Within r2SCAN meta-GGA, CrW<sub>3</sub> (space group No. 225) is found to have a real part of the relative permittivity at 633 nm of 5.6 and an imaginary permittivity ε″ at 633 nm of 25.
Within r2SCAN meta-GGA, CuGeP<sub>3</sub>Si (space group No. 8) is found to have a real part of the relative permittivity at 633 nm of 20 and an imaginary permittivity ε″ at 633 nm of 4.1.
BaPt<sub>2</sub>SbSn (space group No. 11) was studied in r2SCAN meta-GGA, where its real part of the relative permittivity at 633 nm equals -6.5 and its imaginary permittivity ε″ at 633 nm equals 12.
Within r2SCAN meta-GGA, Pd3Sn2 (space group Ibam) is found to have a real part of the relative permittivity at 633 nm of -5.9 and an imaginary permittivity ε″ at 633 nm of 16.
Within r2SCAN meta-GGA, CaGaSi (space group I41md) is found to have a real part of the relative permittivity at 633 nm of 4.2 and an imaginary permittivity ε″ at 633 nm of 11.
Within r2SCAN meta-GGA, Y2ScIn2 (space group P4/mbm) is found to have a real part of the relative permittivity at 633 nm of -2.6 and an imaginary permittivity ε″ at 633 nm of 8.8.
Within r2SCAN meta-GGA, Al<sub>9</sub>PdSr (space group No. 194) is found to have a real part of the relative permittivity at 633 nm of -14 and an imaginary permittivity ε″ at 633 nm of 36.
CaPdPt3B (space group No. 191) was studied in r2SCAN meta-GGA, where its real part of the relative permittivity at 633 nm equals -5.0 and its imaginary permittivity ε″ at 633 nm equals 20.